Calculated properties

When an Y dopant on a La site paired with an O interstitial in A-lanthana (charge -1, spin 1/2, about Cs symmetry, nucleus: La with 8 O at 2.37 to 3.21 Å, 2.39 Å from the atom with the most spin, mean of 2 alike) is calculated with r²SCAN on HSE06 geometries (remark: this charge is never the stable one; the isotropic part lacks core polarization), the isotropic part of the ¹³⁹La hyperfine tensor is -18.1 MHz and the ¹³⁹La dipolar hyperfine term A_dip (A∥ = A_iso + 2A_dip) is -1.18 MHz.
We ran r²SCAN on HSE06 geometries on a La dopant on an Al site paired with an Y dopant on an Al site in alpha-aluminum oxide (space group R-3c, no. 167) (charge -1, spin 1/2, about C1 symmetry, nucleus: La with 9 O at 2.18 to 3.06 Å, part of the defect, 3.37 Å from the atom with the most spin) (remark: hardly checked against measurements for such a metal; the isotropic part lacks core polarization) and found that its isotropic part of the ¹³⁹La hyperfine tensor is 186 MHz and its ¹³⁹La dipolar hyperfine term A_dip (A∥ = A_iso + 2A_dip) is 7.59 MHz.
When a La dopant on a Zr site paired with the H interstitial in zircon-type ZrSiO4 (charge +1, spin 1/2, about C1 symmetry, nucleus: La with 8 O at 2.29 to 2.58 Å, part of the defect, 2.58 Å from the atom with the most spin) is calculated with r²SCAN on HSE06 geometries (remark: this charge is never the stable one; the isotropic part lacks core polarization), the isotropic part of the ¹³⁹La hyperfine tensor is 0.15 MHz and the ¹³⁹La dipolar hyperfine term A_dip (A∥ = A_iso + 2A_dip) is 24.7 MHz.
We ran PBEsol on HSE06 geometries on a La dopant on a Hf site paired with a Si dopant on a Hf site in ordered Hf0.5Zr0.5O2 (space group Pc, no. 7) (polar orthorhombic phase, Hf and Zr in alternate (001) planes, charge 0, spin 1/2, about C1 symmetry, nucleus: La with 8 O at 2.32 to 2.91 Å, part of the defect, 4.56 Å from the atom with the most spin) (remark: a lower, rearranged state exists; the isotropic part lacks core polarization) and found that its isotropic part of the ¹³⁹La hyperfine tensor is 30.7 MHz and its ¹³⁹La dipolar hyperfine term A_dip (A∥ = A_iso + 2A_dip) is 10.9 MHz.